{"compound": "Al₃Cu₂", "space_group": "P-3m1", "method": "PBEsol", "density of states within about 0.2 eV of the Fermi level [states/eV per atom]": 0.267}
{"compound": "Hf2WN3", "space_group": "Immm", "system": "at 12 GPa", "method": "r2SCAN", "density of states within about 0.2 eV of the Fermi level [states/eV per atom]": 0.295}
{"compound": "NbMoPt₆", "space_group": "P-6m2", "system": "+2% uniaxial deformation along [0001], cell otherwise fixed", "method": "r2SCAN+rVV10", "density of states within about 0.2 eV of the Fermi level [states/eV per atom]": 0.521}
{"compound": "W₂IrPt", "space_group": "Pmm2", "system": "-1.5% isotropic strain within the (100) plane", "method": "WC", "density of states within about 0.2 eV of the Fermi level [states/eV per atom]": 0.504, "mean Fermi velocity [10⁵ m/s]": 5.031}
{"compound": "CaPt₅", "space_group": "P6/mmm", "method": "LDA", "density of states within about 0.2 eV of the Fermi level [states/eV per atom]": 0.567}
{"compound": "InN", "space_group": "P-6m2", "method": "PBEsol", "remark": "doubtful", "density of states within about 0.2 eV of the Fermi level [states/eV per atom]": 0.171}
{"compound": "ZnN₂", "space_group": "I4/mmm", "method": "PBEsol", "density of states within about 0.2 eV of the Fermi level [states/eV per atom]": 0.560, "mean Fermi velocity [10⁵ m/s]": 5.496}
{"compound": "MnCoNi₄Al₄", "space_group": "P4mm", "system": "+3% isotropic strain within the (001) plane", "method": "PBEsol", "density of states within about 0.2 eV of the Fermi level [states/eV per atom]": 0.529, "spin polarisation near the Fermi level [%]": -2.70, "largest spin moment on one atom [μB]": 3.204}
{"compound": "PtCuAl2", "space_group": "P21", "system": "+2.4% shear strain between [100] and [010]", "method": "PBE", "density of states within about 0.2 eV of the Fermi level [states/eV per atom]": 0.254}
{"compound": "Cu₅Co₃", "space_group": "P-6m2", "method": "PBE", "density of states within about 0.2 eV of the Fermi level [states/eV per atom]": 1.134, "spin polarisation near the Fermi level [%]": -72.82, "largest spin moment on one atom [μB]": 1.659}
{"compound": "Ti3Hf2C2N3", "space_group": "Cm", "system": "-3% biaxial strain in the (010) plane", "method": "PBEsol", "density of states within about 0.2 eV of the Fermi level [states/eV per atom]": 0.301, "energy relative to the unstrained cell [meV/atom]": 36.85, "mean in-plane stress, positive in tension [GPa]": -19.47}
{"compound": "Sc", "space_group": "Im-3m", "method": "WC", "density of states within about 0.2 eV of the Fermi level [states/eV per atom]": 2.518, "mean Fermi velocity [10⁵ m/s]": 2.322}